Computed values

Task: estimate the LDA result for an atomically thin sheet of WSeTe [P-3m1, #164] (2 layers).
Answer: electron affinity χ 3.54 eV

Q: What does PBE give for the (11-20) surface of PbCdTe2 [R-3m] (4.5 Å film)?
A: The electron affinity χ is 3.88 eV.

Q: What does PBEsol give for a (11-20)-oriented KO3Br surface [R3m, #160] (11.8 Å film)?
A: The electron affinity χ is 2.51 eV.

Q: What does PBE give for a (11-20)-oriented InAlS3 surface [R3c, #161] (12.6 Å film)?
A: The electron affinity χ is 4.98 eV.